Relaxed structures from a DFT study of these cases:
- N on O's site with added H near the interface of amorphous Al2O3 on amorphous InGaZnO4
- N on O's site near the interface of amorphous Al2O3 on amorphous InGaZnO4

They can include metastable forms and reference structures, such as a clean host or a free molecule. Learned potentials proposed many of the starting structures, and made any amorphous part.

A periodic cell (Al52Ga20HIn20NO157Zn20, charge +2), relaxed in r2SCAN:
271
Lattice="11 0 0 0 11 0 0 0 25.6374" pbc="T T T"
O 7.47 9.166 0.193
In 2.65 4.042 0.513
Zn 3.544 0.796 0.592
Ga 8.904 3.107 0.569
N 4.75 6.077 0.73
In 3.78 8.088 0.879
Zn 6.606 10.739 0.854
In 9.372 9.039 1.014
Ga 6.48 5.03 1.059
O 1.608 8.018 1.074
O 5.876 3.198 1.176
O 8.423 4.8 1.196
In 0.359 6.336 1.29
O 0.49 0.848 1.648
O 3.314 10.131 1.612
O 2.958 2.309 1.705
O 3.825 5.386 1.659
Zn 1.391 9.992 1.732
Zn 0.376 2.8 1.962
O 9.437 2.287 2.159
O 0.976 4.576 2.203
O 8.678 10.486 2.42
O 5.763 0.274 2.483
O 9.707 7.393 2.452
Ga 5.862 2.109 2.583
Ga 10.156 0.491 2.931
O 6.528 5.712 2.907
O 4.454 7.925 2.932
Zn 8.559 5.757 3.003
O 0.275 9.787 3.381
Ga 2.9 2.098 3.532
O 1.109 6.788 3.542
In 4.23 10.007 3.59
Zn 5.002 4.785 3.801
O 7.177 2.088 3.859
O 4.647 2.746 3.867
Zn 8.894 2.881 3.905
Ga 10.751 8.028 3.903
Ga 1.361 4.946 4.011
Zn 2.987 7.172 3.998
O 1.446 3.008 4.148
O 9.46 4.615 4.348
In 6.111 7.43 4.31
In 7.398 10.936 4.293
O 2.901 0.489 4.39
O 3.228 5.227 4.52
O 10.096 1.349 4.597
O 5.97 9.483 4.633
Zn 1.46 10.166 4.928
O 2.913 8.847 5
O 7.992 7.016 5.056
Ga 5.809 2.54 5.505
O 6.228 4.348 5.457
O 8.742 10.096 5.643
Zn 0.2 2.901 5.654
O 10.712 8.142 5.692
O 0.935 4.967 5.894
In 8.294 5.116 5.987
O 6.716 1.048 6.058
O 5.054 6.863 6.074
In 2.881 4.22 6.44
O 4.218 2.478 6.554
In 9.828 0.52 6.654
Zn 0.353 6.603 6.724
In 8.767 8.278 6.694
O 0.887 10.774 6.692
In 3.894 8.376 6.831
Zn 2.85 0.972 6.857
O 1.609 2.586 7.079
O 9.802 2.646 7.051
O 4.212 10.47 7.222
Zn 5.696 5.486 7.357
O 9.486 6.315 7.396
O 1.828 7.729 7.55
In 6.471 10.871 7.73
O 7.455 4.472 7.795
O 7.075 8.852 7.839
Ga 0.882 9.331 7.856
O 4.063 4.591 8.11
O 8.512 0.454 8.353
In 8.114 2.6 8.52
Ga 4.439 2.734 8.525
O 10.178 8.969 8.465
O 6.103 1.923 8.656
In 0.301 3.05 8.692
Zn 8.568 5.575 9.017
O 4.232 8.395 8.962
O 3.342 1.226 9.057
Ga 3.914 10.303 9.114
O 5.988 6.162 9.264
O 2.007 9.811 9.305
O 10.989 1.127 9.451
Zn 2.336 7.72 9.538
O 9.536 3.889 9.604
In 6.303 8.206 9.659
O 5.672 10.467 9.857
Zn 1.688 0.568 10.045
O 1.689 3.84 9.999
Ga 10.026 7.972 10.04
O 8.376 7.108 10.22
Ga 4.717 5.291 10.252
O 0.565 7.037 10.346
In 9.405 0.219 10.38
O 4.578 3.414 10.376
Zn 6.08 1.414 10.585
O 8.02 1.769 10.658
O 3.23 6.433 10.69
Ga 2.926 2.973 11.16
O 9.836 9.392 11.287
In 1.355 5.413 11.435
In 9.289 3.148 11.629
O 2.185 1.387 11.697
O 3.362 9.311 11.829
Zn 7.493 6.291 11.903
O 5.891 8.483 11.929
O 5.414 5.925 11.976
Ga 4.225 7.494 11.973
O 5.182 1.239 12.26
Zn 5.001 10.332 12.281
O 10.841 4.308 12.358
O 7.987 4.535 12.391
O 10.128 1.226 12.479
O 2.825 4.242 12.46
Ga 0.934 1.213 13.01
Ga 9.82 8.766 13.036
O 8.279 7.687 13.179
Ga 2.247 9.034 13.285
Zn 4.346 4.882 13.362
O 0.538 8.025 13.43
O 3.223 7.309 13.504
Ga 5.883 2.027 13.728
Ga 6.687 8.432 13.733
O 7.743 2.176 13.862
O 1.335 10.63 13.85
O 5.82 3.833 14.047
O 6.266 10.19 14.023
Al 0.057 4.044 14.082
Al 7.72 4.044 14.061
O 0.852 2.486 14.303
O 1.206 5.325 14.394
O 9.48 9.879 14.453
In 9.245 0.991 14.692
O 9.44 3.916 14.837
Al 0.731 6.934 14.849
O 7.391 5.527 15.056
O 5.674 7.599 15.148
O 3.062 9.241 15.059
O 4.051 5.659 15.286
Al 3.696 7.525 15.299
O 5.275 1.409 15.406
O 10.167 7.147 15.612
Al 1.803 10.352 15.598
Al 6.181 10.903 15.634
O 2.943 3.278 15.801
Al 5.742 5.557 15.804
Al 2.369 4.979 15.879
Al 9.719 8.921 15.945
O 2.028 6.966 16.037
Al 1.259 2.391 16.11
Al 8.594 6.389 16.058
O 7.836 0.18 16.221
O 2.107 0.877 16.311
O 10.373 1.744 16.332
O 8.113 8.168 16.266
Al 4.459 2.666 16.446
O 0.341 9.588 16.375
O 0.525 4.056 16.485
Al 9.731 3.448 16.685
O 5.624 4.013 16.81
O 5.506 9.756 16.766
Al 6.421 8.16 16.856
O 7.987 2.716 17.192
O 8.832 5.034 17.222
O 6.563 6.347 17.333
O 4.063 7.666 17.253
Al 7.183 4.209 17.627
Al 7.93 1.071 17.746
O 2.522 5.11 17.691
O 2.628 10.058 17.738
Al 4.149 9.32 17.775
O 4.148 1.787 17.954
Al 2.583 6.839 17.961
O 1.413 2.391 18.148
Al 0.857 9.505 18.1
Al 2.508 0.906 18.187
Al 1.099 4.226 18.374
O 6.466 0.56 18.641
O 10.137 3.341 18.587
O 1.278 7.872 18.556
O 6.801 8.507 18.632
O 10.115 9.023 18.657
O 0.07 5.643 18.801
O 0.804 0.091 18.946
O 9.251 0.702 18.877
Al 10.822 1.718 18.908
Al 7.174 6.766 19.054
Al 9.432 4.956 19.161
O 8.888 6.72 19.235
Al 10.615 7.326 19.21
O 7.311 4.675 19.329
Al 4.969 1.428 19.505
O 4.649 9.302 19.556
Al 6.421 10.032 19.588
O 3.37 6.65 19.667
Al 9.418 10.175 19.78
O 3.288 0.668 19.988
O 1.862 4.182 20.194
O 5.949 6.516 20.33
Al 4.616 7.641 20.349
O 5.726 2.784 20.443
O 0.452 1.81 20.628
O 7.876 9.852 20.62
Al 6.028 4.643 20.71
Al 1.027 0.076 20.801
Al 2.885 5.448 20.846
O 5.611 0.221 20.916
O 9.765 4.724 20.943
O 2.055 9.538 20.91
O 10.863 7.361 20.975
Al 3.797 10.232 21.095
O 10.399 10.359 21.201
Al 1.4 3.003 21.429
O 4.331 4.728 21.656
Al 1.315 8.107 21.695
Al 6.473 1.685 21.765
Al 0.109 5.679 21.78
O 4.132 8.424 21.841
O 8.167 2.273 21.854
O 1.884 6.405 21.928
Al 8.678 3.955 22.052
O 7.142 4.875 22.124
O 2.817 2.406 22.374
Al 7.797 9.906 22.379
O 1.181 0.239 22.61
O 0.729 4.067 22.619
Al 4.146 3.438 22.915
O 3.952 10.864 22.922
O 6.37 9.201 23.034
Al 10.652 10.278 23.003
O 7.209 0.455 23.114
O 5.63 2.496 23.116
O 0.565 8.675 23.238
O 9.141 9.175 23.223
Al 2.572 0.915 23.324
O 10.276 5.961 23.328
Al 8.606 1.764 23.629
Al 6.766 5.709 23.636
Al 4.214 8.106 23.562
O 9.278 3.549 23.667
Al 9.584 7.492 23.789
Al 5.503 10.695 23.843
O 5.442 6.869 23.869
O 10.006 0.697 24.001
O 7.895 6.999 24.143
Al 10.878 4.302 24.161
O 2.755 8.033 24.489
Al 6.634 8.236 24.522
O 4.035 3.548 24.678
O 6.568 4.495 24.834
O 5.027 9.154 24.941
O 2.04 1.118 24.967
Al 5.903 2.751 24.981
Al 1.079 8.47 24.966
O 7.731 2.066 25.199
O 5.344 0.853 25.259
O 1.056 5.127 25.268
Al 0.276 0.948 25.391
H 4.527 5.735 25.432
O 10.39 7.636 25.391
O 10.758 2.806 25.538
O 0.251 10.043 25.571

A periodic cell (Al52Ga20HIn20NO157Zn20, charge +2), relaxed in r2SCAN:
271
Lattice="11 0 0 0 11 0 0 0 25.6374" pbc="T T T"
N 5.454 6.936 0.116
O 0.265 9.947 0.248
Ga 8.322 3.74 0.344
O 7.559 9.452 0.337
In 2.532 3.907 0.527
Zn 6.941 0.271 0.698
Zn 3.619 0.508 0.722
Ga 5.573 5.189 1.138
O 8.954 5.346 1.053
In 3.474 7.463 1.117
O 1.35 7.732 1.128
In 9.434 9.094 1.147
O 5.865 3.244 1.196
In 10.943 6.131 1.167
O 3.733 5.324 1.478
O 3.103 2.185 1.634
O 9.07 2.648 1.624
O 3.344 9.746 1.565
Zn 10.966 2.876 1.701
O 0.423 0.969 1.768
Zn 1.481 9.686 1.854
O 5.635 0.314 2.17
O 0.892 4.466 2.184
Ga 5.771 2.083 2.58
O 9.688 7.501 2.557
O 8.838 10.568 2.574
O 6.388 5.619 2.817
Zn 8.447 5.788 2.935
O 4.434 7.707 3.026
Ga 10.422 0.303 3.162
Ga 2.874 2.009 3.436
In 4.37 9.894 3.427
Zn 8.829 2.823 3.549
O 0.44 9.707 3.509
O 1.169 6.716 3.675
O 7.145 1.968 3.802
O 4.612 2.689 3.9
Zn 5.025 4.714 4.016
Ga 1.372 4.863 3.964
Ga 10.819 7.932 3.977
O 2.953 0.325 4.102
O 9.298 4.535 4.221
O 1.649 2.983 4.335
Zn 3 7.102 4.271
In 6.121 7.381 4.332
O 6.157 9.454 4.381
In 7.587 10.939 4.375
O 10.07 1.472 4.512
O 3.23 5.174 4.585
O 7.991 6.926 5.042
Zn 1.693 10.133 5.012
O 3.096 8.818 5.107
Ga 5.73 2.391 5.519
O 6.217 4.194 5.509
Zn 0.106 2.84 5.625
O 10.741 8.071 5.769
O 8.915 10.122 5.758
O 0.816 4.841 5.851
In 8.3 4.995 5.962
O 6.681 0.94 6.068
O 5.107 6.796 6.1
In 2.768 4 6.356
O 4.13 2.289 6.556
Zn 0.331 6.466 6.728
In 8.769 8.223 6.694
O 0.979 10.682 6.735
In 9.926 0.463 6.961
In 3.958 8.266 6.955
Zn 2.758 0.866 7.078
O 1.48 2.481 7.149
O 9.717 2.583 7.089
Zn 5.652 5.355 7.363
O 9.451 6.238 7.388
O 4.215 10.357 7.355
O 1.848 7.572 7.576
O 7.429 4.431 7.788
O 7.021 8.783 7.796
Ga 0.893 9.165 7.824
In 6.391 10.816 7.776
O 3.981 4.485 8.004
O 8.396 0.38 8.445
O 10.174 8.899 8.449
In 8.037 2.559 8.527
Ga 4.359 2.689 8.513
O 6.025 1.883 8.643
In 0.229 3.066 8.75
Zn 8.527 5.528 9.015
O 3.296 1.147 9.082
O 4.218 8.276 9.081
O 10.881 1.02 9.272
O 5.93 6.067 9.267
O 1.957 9.697 9.321
Ga 3.866 10.17 9.254
O 9.451 3.847 9.639
Zn 2.254 7.542 9.568
In 6.32 8.112 9.644
Zn 1.583 0.501 9.949
O 5.64 10.405 9.936
O 1.652 3.894 9.993
Ga 9.99 7.933 10.049
O 8.315 7.086 10.203
Ga 4.676 5.25 10.306
In 9.33 0.209 10.427
O 4.506 3.381 10.369
O 0.471 6.923 10.374
Zn 5.974 1.416 10.565
O 7.909 1.757 10.665
O 3.174 6.344 10.767
Ga 2.84 2.979 11.153
O 9.739 9.357 11.253
O 2.095 1.366 11.569
In 1.197 5.319 11.591
In 9.146 3.069 11.674
O 3.412 9.318 11.764
Zn 7.482 6.355 11.943
O 5.401 5.884 12.004
Ga 4.215 7.468 11.952
O 5.917 8.416 11.968
Zn 5.075 10.3 12.211
O 5.16 1.215 12.271
O 10.98 3.626 12.291
O 10.052 1.002 12.424
O 8.11 4.656 12.459
O 2.786 4.145 12.557
Ga 0.851 1.256 12.88
Ga 9.801 8.912 13.045
O 8.307 7.753 13.244
Ga 2.292 9.117 13.237
Zn 4.339 4.823 13.38
O 0.547 8.271 13.375
O 3.226 7.362 13.483
O 0.588 5.592 13.633
Ga 5.944 2.005 13.683
O 7.809 2.198 13.758
Ga 6.685 8.448 13.764
O 1.482 10.75 13.778
O 5.864 3.813 14.026
Al 0.042 3.98 14.081
Al 7.722 4.079 14.074
O 6.272 10.198 14.053
O 0.695 2.309 14.357
O 9.518 9.99 14.511
Al 0.66 6.988 14.606
In 9.346 1.106 14.724
O 9.403 3.845 14.859
O 7.43 5.585 15.067
O 3.047 9.242 15.09
O 5.702 7.616 15.216
O 4.088 5.685 15.301
Al 3.607 7.513 15.285
O 5.339 1.45 15.386
Al 1.849 10.459 15.505
O 10.212 7.269 15.56
Al 6.207 10.934 15.652
O 3.026 3.348 15.756
Al 5.778 5.7 15.805
O 1.953 6.768 15.751
O 0.657 4.226 15.987
Al 2.432 5.015 16.023
Al 8.667 6.501 15.984
Al 9.807 9.008 15.977
Al 1.352 2.472 16.065
O 7.862 0.317 16.196
O 2.19 0.945 16.3
O 8.175 8.252 16.307
O 0.433 9.701 16.347
Al 4.574 2.764 16.371
O 10.473 1.875 16.547
Al 9.786 3.598 16.667
O 5.696 4.12 16.776
O 5.529 9.773 16.807
Al 6.498 8.219 16.878
O 8.058 2.878 17.218
O 8.93 5.203 17.203
O 3.932 7.665 17.275
O 6.597 6.403 17.369
Al 7.245 4.387 17.594
Al 7.94 1.214 17.708
O 2.483 5.177 17.804
Al 4.168 9.302 17.82
O 2.737 10.184 17.828
O 4.25 1.957 17.902
O 1.519 2.575 18.041
Al 2.612 1.051 18.128
Al 0.966 9.609 18.055
Al 2.655 6.859 18.24
O 10.319 3.551 18.495
O 1.335 7.961 18.524
O 6.486 0.65 18.568
Al 10.859 1.805 18.629
O 10.175 9.124 18.58
Al 1.162 4.29 18.666
O 6.759 8.539 18.669
O 0.829 0.211 18.848
O 9.276 0.855 18.801
O 0.148 5.759 18.978
Al 7.205 6.809 19.08
Al 9.46 5.071 19.205
O 7.421 4.784 19.324
O 8.932 6.853 19.329
Al 10.68 7.472 19.274
Al 5.082 1.592 19.44
Al 6.418 10.119 19.552
O 4.627 9.336 19.677
Al 9.474 10.326 19.661
O 3.326 0.944 19.897
O 3.404 6.721 19.872
O 1.94 4.21 20.346
O 5.952 6.471 20.339
O 0.445 1.939 20.446
O 5.921 2.863 20.467
O 7.937 10.097 20.463
Al 4.712 7.732 20.623
Al 0.968 0.214 20.716
O 5.6 0.348 20.808
Al 6.156 4.679 20.783
O 9.726 4.728 20.942
O 2.105 9.743 20.886
Al 3.764 10.544 20.915
O 0.045 7.535 21.015
Al 2.918 5.499 21.057
O 10.408 10.428 21.114
Al 1.307 2.998 21.492
H 6.835 7.641 21.605
Al 6.589 1.711 21.802
O 4.395 4.739 21.763
Al 0.014 5.807 21.783
Al 1.595 8.185 21.792
O 6.388 8.484 21.779
O 1.777 6.314 22.116
O 3.711 8.091 22.053
Al 7.674 9.708 22.151
O 8.237 2.4 22.259
O 7.162 4.958 22.312
Al 8.864 4.233 22.407
O 1.04 0.492 22.521
O 2.711 2.487 22.529
O 0.437 4.006 22.623
O 3.884 10.934 22.724
O 6.971 0.141 22.942
Al 10.63 10.308 22.903
Al 4.141 3.421 22.953
O 9.083 9.145 23.03
O 5.586 2.407 23.107
O 9.768 5.973 23.079
Al 2.495 0.871 23.325
O 0.739 8.883 23.284
Al 4.129 8.061 23.73
Al 5.357 10.939 23.729
Al 6.687 5.732 23.837
Al 9.33 7.512 23.765
Al 8.742 1.782 23.881
O 10.03 0.586 24.173
O 9.337 3.563 24.2
O 7.617 7.205 24.158
O 5.392 9.228 24.24
Al 0.125 3.952 24.331
O 5.097 6.562 24.253
O 4.105 3.59 24.708
O 2.775 8.11 24.763
O 2.18 0.544 24.982
Al 5.753 2.69 25.02
O 6.752 4.464 25.034
Al 1.007 8.435 25.039
Al 6.601 8.29 25.145
O 5.182 0.891 25.189
O 7.524 1.912 25.179
O 1.011 5.175 25.205
O 10.254 7.697 25.252
O 0.609 2.602 25.365
Al 0.479 0.77 25.541

A periodic cell (Al52Ga20HIn20NO157Zn20, charge +2), relaxed in r2SCAN:
271
Lattice="11 0 0 0 11 0 0 0 25.6374" pbc="T T T"
N 5.425 6.94 0.118
O 0.245 9.943 0.243
Ga 8.313 3.735 0.324
O 7.531 9.446 0.333
In 2.521 3.889 0.518
Zn 6.933 0.271 0.703
Zn 3.621 0.492 0.721
O 8.935 5.344 1.038
Ga 5.566 5.181 1.127
O 1.31 7.728 1.141
In 9.413 9.085 1.146
O 5.857 3.233 1.189
In 10.921 6.117 1.162
In 3.435 7.441 1.152
O 3.723 5.307 1.47
O 3.097 2.172 1.629
O 9.059 2.647 1.609
O 3.33 9.726 1.565
Zn 10.956 2.867 1.695
O 0.418 0.961 1.756
Zn 1.466 9.694 1.848
O 5.598 0.313 2.151
O 0.877 4.458 2.184
Ga 5.753 2.076 2.577
O 9.67 7.493 2.556
O 8.821 10.563 2.567
O 6.375 5.616 2.809
Zn 8.428 5.781 2.921
O 4.419 7.697 3.039
Ga 10.409 0.301 3.148
Ga 2.863 2.001 3.431
In 4.362 9.888 3.428
Zn 8.81 2.824 3.534
O 0.424 9.704 3.505
O 1.166 6.711 3.681
O 7.131 1.955 3.794
O 4.6 2.685 3.898
Zn 5.014 4.711 4.013
Ga 1.357 4.854 3.964
Ga 10.811 7.924 3.97
O 2.939 0.315 4.093
O 9.276 4.536 4.208
O 1.641 2.973 4.334
Zn 2.991 7.094 4.303
In 6.115 7.383 4.332
O 6.162 9.457 4.365
In 7.599 10.941 4.396
O 10.05 1.483 4.48
O 3.218 5.164 4.585
O 7.981 6.93 5.047
Zn 1.679 10.126 5.008
O 3.091 8.819 5.116
Ga 5.721 2.386 5.516
O 6.208 4.19 5.503
Zn 0.093 2.808 5.621
O 0.799 4.826 5.848
O 10.737 8.064 5.763
O 8.924 10.131 5.782
In 8.291 4.997 5.956
O 6.677 0.941 6.076
O 5.096 6.792 6.096
In 2.755 3.985 6.349
O 4.121 2.277 6.553
Zn 0.325 6.457 6.72
In 8.766 8.221 6.695
O 0.985 10.671 6.74
In 9.935 0.437 7.03
In 3.961 8.265 6.963
Zn 2.756 0.854 7.081
O 1.47 2.468 7.147
O 9.711 2.559 7.094
Zn 5.643 5.348 7.36
O 9.446 6.237 7.385
O 4.214 10.353 7.365
O 1.849 7.558 7.574
O 7.425 4.43 7.781
O 7.012 8.78 7.792
Ga 0.9 9.15 7.822
In 6.382 10.816 7.785
O 3.971 4.478 7.992
O 10.175 8.905 8.445
O 8.377 0.371 8.476
In 8.029 2.558 8.527
Ga 4.351 2.687 8.509
O 6.017 1.885 8.645
In 0.223 3.066 8.748
Zn 8.521 5.53 9.011
O 3.29 1.145 9.083
O 4.218 8.272 9.087
O 10.868 1.009 9.265
O 5.927 6.062 9.263
O 1.955 9.69 9.322
Ga 3.862 10.165 9.268
O 9.446 3.849 9.634
Zn 2.254 7.534 9.568
In 6.321 8.109 9.644
Zn 1.575 0.497 9.942
O 5.638 10.406 9.944
O 1.646 3.898 9.988
Ga 9.989 7.942 10.05
O 8.313 7.091 10.2
Ga 4.68 5.249 10.314
O 4.501 3.381 10.365
O 0.468 6.928 10.371
In 9.318 0.219 10.452
Zn 5.965 1.427 10.568
O 7.901 1.772 10.674
O 3.175 6.344 10.769
Ga 2.833 2.984 11.149
O 9.74 9.362 11.259
O 2.084 1.371 11.557
In 1.197 5.326 11.589
In 9.142 3.084 11.675
O 3.419 9.322 11.758
Zn 7.484 6.368 11.949
O 5.402 5.885 12.005
Ga 4.22 7.471 11.951
O 5.925 8.415 11.972
Zn 5.085 10.302 12.213
O 5.157 1.219 12.275
O 10.979 3.636 12.284
O 10.052 1.011 12.429
O 8.107 4.667 12.462
O 2.786 4.15 12.553
Ga 0.854 1.26 12.88
Ga 9.806 8.919 13.056
O 8.312 7.761 13.249
Ga 2.299 9.121 13.233
Zn 4.337 4.826 13.385
O 0.553 8.278 13.375
O 3.233 7.369 13.481
O 0.585 5.604 13.629
Ga 5.946 2.01 13.684
O 7.81 2.205 13.756
Ga 6.691 8.453 13.773
O 1.493 10.756 13.771
O 5.865 3.818 14.03
Al 0.048 3.988 14.075
Al 7.724 4.086 14.078
O 6.276 10.204 14.054
O 0.715 2.325 14.347
O 9.524 9.998 14.52
Al 0.659 6.996 14.608
In 9.345 1.116 14.726
O 9.41 3.843 14.852
O 7.437 5.592 15.069
O 3.062 9.252 15.084
O 5.709 7.622 15.223
O 4.096 5.694 15.301
Al 3.613 7.521 15.285
O 5.344 1.456 15.388
Al 1.865 10.469 15.498
O 10.215 7.282 15.566
O 1.958 6.777 15.744
Al 6.211 10.939 15.654
O 3.035 3.361 15.754
Al 5.785 5.711 15.811
O 0.665 4.237 15.983
Al 2.439 5.027 16.023
Al 8.668 6.515 15.993
Al 9.814 9.021 15.994
Al 1.362 2.483 16.056
O 7.865 0.327 16.195
O 2.201 0.957 16.291
O 8.177 8.267 16.312
O 0.451 9.709 16.334
Al 4.584 2.778 16.367
O 10.486 1.884 16.537
Al 9.797 3.607 16.661
O 5.705 4.132 16.779
O 5.538 9.779 16.811
Al 6.504 8.222 16.892
O 8.066 2.891 17.207
O 8.948 5.209 17.196
O 3.938 7.672 17.273
O 6.62 6.407 17.375
Al 7.258 4.404 17.592
Al 7.941 1.23 17.704
O 2.494 5.188 17.805
Al 4.173 9.309 17.819
O 2.743 10.196 17.815
O 4.254 1.972 17.898
O 1.529 2.581 18.039
Al 0.981 9.613 18.039
Al 2.623 1.062 18.117
Al 2.671 6.867 18.253
O 10.331 3.558 18.49
O 1.346 7.969 18.524
O 10.181 9.126 18.539
O 6.487 0.665 18.56
Al 10.87 1.815 18.622
Al 1.174 4.298 18.666
O 6.746 8.539 18.683
O 0.826 0.208 18.846
O 9.286 0.872 18.785
O 0.161 5.763 18.974
Al 7.218 6.82 19.108
Al 9.467 5.075 19.199
O 7.454 4.78 19.324
O 8.948 6.861 19.311
Al 10.687 7.474 19.257
Al 5.085 1.609 19.432
Al 6.413 10.133 19.55
Al 9.501 10.338 19.625
O 4.621 9.354 19.666
O 3.326 0.948 19.889
O 3.414 6.744 19.883
O 1.954 4.225 20.347
O 5.948 6.449 20.318
O 0.458 1.943 20.442
O 7.959 10.102 20.409
O 5.919 2.882 20.459
Al 4.768 7.737 20.622
Al 0.977 0.216 20.711
O 5.609 0.378 20.798
Al 6.17 4.692 20.773
O 9.738 4.729 20.937
O 2.115 9.737 20.889
Al 3.771 10.549 20.901
O 0.039 7.539 21.003
Al 2.933 5.519 21.064
O 10.413 10.426 21.099
Al 1.318 3.008 21.485
O 6.323 8.641 21.717
Al 6.596 1.724 21.781
O 4.395 4.744 21.782
Al 0.015 5.81 21.778
Al 1.577 8.188 21.778
O 1.777 6.331 22.117
O 3.76 8.061 22.07
Al 7.725 9.72 22.087
O 8.244 2.398 22.238
O 7.163 4.929 22.308
Al 8.867 4.229 22.395
O 1.043 0.482 22.516
O 2.713 2.477 22.521
O 0.449 4.012 22.62
H 5.852 8.702 22.565
O 3.892 10.932 22.71
O 7.012 0.142 22.93
Al 4.143 3.409 22.945
Al 10.635 10.305 22.893
O 9.091 9.14 23.011
O 5.582 2.378 23.101
O 9.765 5.968 23.076
Al 2.499 0.862 23.32
O 0.739 8.88 23.282
Al 9.305 7.506 23.745
Al 5.377 10.954 23.692
Al 6.673 5.725 23.808
Al 4.061 7.997 23.764
Al 8.727 1.764 23.862
O 7.589 7.207 24.138
O 5.396 9.183 24.148
O 10.027 0.582 24.16
O 9.332 3.553 24.188
Al 0.119 3.947 24.324
O 5.073 6.538 24.261
O 4.099 3.563 24.703
O 2.733 8.094 24.797
O 2.179 0.532 24.977
Al 5.745 2.675 25.017
O 6.735 4.472 25.029
Al 0.968 8.429 25.044
Al 6.587 8.275 25.147
O 5.187 0.859 25.176
O 7.516 1.911 25.168
O 1 5.17 25.205
O 10.221 7.695 25.241
O 0.61 2.597 25.357
Al 0.474 0.765 25.529
